{"formula": "ZnGaInO4", "sg": "R3m", "case": "-1.5% uniaxial deformation along [1-100]", "xc": "HSE06", "calculated band gap [eV]": 2.97, "expt.": "unstrained ZnGaInO4 (R-3m): band gap 3.5 eV (single crystal)"}
{"formula": "BaSrAl2Ga2O8", "sg": "P-3", "xc": "WC", "calculated band gap [eV]": 3.48}
{"formula": "InSc2N3", "sg": "P-3m1", "case": "at 8 GPa", "xc": "GW (G₀W₀@PBE)", "calculated band gap [eV]": 2.04}
{"formula": "Na4SiCN4", "sg": "C2/m", "xc": "DD-r2SCANH", "calculated band gap [eV]": 3.61}